Q: What does r2SCAN on r2SCAN+rVV10 geometries give for a freestanding (112)-oriented tetragonal Hf$_{0.5}$Zr$_{0.5}$O$_2$ (P42/nmc) thin film with a thickness of 8 cation layers (indexing cell 3.6 × 3.6 × 5.2 Å, alternate-plane Hf/Zr order, adsorbate per face: 1 O as peroxide per 37 Å²) (remark: not checked against measurements)?
A: The surface energy σ (mean of both faces, relative to the crystal and free O2 at 0 K) is 1.49 J/m², the E$_{rel}$ w.r.t. monoclinic P21/c bulk and O$_2$(g) at 0 K is 540.6 meV per cation, the relative energy of the parent bulk polymorph, referenced to bulk monoclinic P21/c is 114.1 meV per cation and the absolute vacuum-level difference between the two surfaces is 0.00 eV.

Task: estimate the LDA on r2SCAN+rVV10 geometries result for a vacuum-separated HfO$_2$ (011) slab containing 10 cation layers and constructed from the monoclinic structure (space group P21/c) (no adsorbates) (remark: not checked against measurements).
Answer: surface energy σ (mean of both faces) 1.83 J/m², ΔE vs. bulk monoclinic (P21/c) 426.6 meV per cation and absolute vacuum-level difference between the two surfaces 0.00 eV

Task: estimate the LDA on r2SCAN+rVV10 geometries result for a free-standing (010) film of 6 cation layers cut from monoclinic (P21/c) ZrO2 (with 1 × (O replaced by 2 Cl) on each face per 27 Å² cell) (remark: not checked against measurements).
Answer: surface energy σ (mean of both faces, relative to the crystal and free HCl and H2O at 0 K) 0.96 J/m², energy above the monoclinic bulk (space group P21/c), with HCl and H$_2$O referenced to the free molecules at 0 K 267.5 meV per cation, reaction energy relative to the bare film per O replaced by 2 Cl, consuming HCl and releasing H$_2$O (negative if favorable) -1.038 eV and absolute vacuum-level difference between the two surfaces 0.00 eV

Q: What does rev-vdW-DF2 give for the (110) surface of rhodium silicide (Rh$_2$Si) in Pnma (outer planes as cut: Rh/Si/Si/Rh at depths of 0.0/0.2/0.4/0.6 Å, axes: 5.5 × 3.9 × 7.4 Å) (remark: not checked against measurements)?
A: The surface energy σ (at mid-range chemical potentials) is 2.35 J/m², the surface energy σ (Si-poor limit) is 2.42 J/m² and the surface energy σ (Si-rich limit) is 2.27 J/m².

Q: What does r2SCAN on r2SCAN+rVV10 geometries give for the 6-cation-layer free-standing (001) slab of C2/m θ-Al$_2$O$_3$ (2 HCl adsorbed per side per 34 Å², (2×1) surface unit cell, indices of the 11.8 × 2.9 × 5.6 Å bulk cell) (remark: not checked against measurements)?
A: The surface energy σ (mean of both faces, relative to the crystal and free HCl at 0 K) is 0.03 J/m², the relative energy (bulk R$\bar{3}$c corundum plus free HCl at 0 K taken as zero) is 60.2 meV per cation, the energy of the crystal that it was cut from relative to the bulk α (corundum, R-3c) phase is 54.6 meV per cation and the mean HCl uptake energy per molecule, relative to the adsorbate-free film (negative if downhill) is -2.638 eV.

Q: What does HSE06 on r2SCAN+rVV10 geometries give for a free-standing wurtzite (P6_3mc) GaN(11$\bar{2}$0) slab with 3 cation layers (no adsorbates) (remark: not checked against measurements)?
A: The surface energy σ (mean of both faces) is 1.96 J/m², the energy above the bulk wurtzite phase (P63mc) is 1168.4 meV per cation and the absolute vacuum-level difference between the two surfaces is 0.00 eV.

Task: estimate the optB88-vdW//rev-vdW-DF2 result for the (012) surface of nickel silicide (Ni$_2$Si) in Pnma (outer planes as cut: Si/Si/Ni/Ni at depths of 0.0/0.1/0.4/0.5 Å, axes: 5.0 × 3.7 × 7.0 Å) (remark: not checked against measurements).
Answer: surface energy σ (at mid-range chemical potentials) 1.99 J/m²

Task: estimate the LDA on r2SCAN+rVV10 geometries result for an isolated slab of 6 cation layers cleaved from bulk brookite TiO$_2$ parallel to (100) (indexing cell 9.2 Å × 5.4 Å × 5.1 Å, HF uptake of 1 per 28 Å² per side) (remark: not checked against measurements).
Answer: surface energy σ (mean of both faces, relative to the crystal and free HF at 0 K) 0.15 J/m² and mean HF uptake energy per molecule, relative to the adsorbate-free film (negative if downhill) -1.850 eV